Calculated properties

| compound | system | functional | remark | result |
|---|---|---|---|---|
| porous low-k organosilicate glass (SiCOH) with two methyl groups per three Si atoms (simulated as Si₂₇C₁₈O₄₅H₅₄) | reaction Si-CH3 + HF → Si-F + CH4 of one molecule with one Si-CH3 bond, avg. over 3 typical bond sites | r²SCAN on r²SCAN+rVV10 geometries | barely checked against measurements; the glass is a bond-switching model; probably about 0.2 eV too low, to judge by coupled cluster on molecules | TS energy (relative to the isolated molecule and bare glass) 1.51 eV; E_TS − E(lowest state of the molecule beside the bond) 1.83 eV |
| amorphous TiO2 with 4.1 OH per nm² | reaction C2H3O2* + H2O → AcOH + OH* at a full inhibitor layer of acetic acid (bound by AcOH + OH* → C2H3O2* + H2O; 4.1 per nm²), 1.46 nm² cell | r²SCAN+rVV10 | this method missed its lab check on layers' densities and losses; one patch of a glass that a learned potential made | E_TS relative to the separated reactants -0.72 eV; energy change of reaction from isolated reactants to adsorbed products -0.78 eV; reaction energy to the fully separated products, referenced to the separated reactants 0.57 eV; gaseous product desorption energy 1.35 eV |
| amorphous Al2O3 with 7.2 OH per nm² | reaction Mo(CO)6 → Mo(CO)5* + CO at a full inhibitor layer of butylphosphonic acid (bound by BuPO3H2 + OH* → PC4H10O3* + H2O; 5.4 per nm²), less one molecule per cell,, 1.11 nm² cell | rev-vdW-DF2//r²SCAN+rVV10 | not checked against measurements; from a constrained structure, not a true saddle; one patch of a glass that a learned potential made; the reference layer relaxed to a lower form; the slab has a lower form | E_TS relative to the separated reactants 4.79 eV; barrier height measured from the adsorbed state 5.28 eV |
| amorphous HfO₂ with 6.7 OH/nm² | reaction O-H* + HfCp2Me2 → O-Hf(C5H5)Me2* + CpH (HfCp2Me2 = bis(cyclopentadienyl)dimethylhafnium) at a full inhibitor layer of butanethiol (bound by BuSH + OH* → C4H9S* + H2O; 3.3 per nm²), 1.19 nm² supercell | HSE06-D3(BJ)//r²SCAN+rVV10 | not checked against measurements; a surface atom is drawn up, over an unknown barrier; an unconfirmed saddle; one patch of a glass that a learned potential made | E_TS relative to the separated reactants 2.09 eV; barrier height measured from the adsorbed state 2.84 eV; transition-state energy difference between the inhibited and uninhibited surfaces (inhibited − uninhibited, each at its best site) 2.22 eV |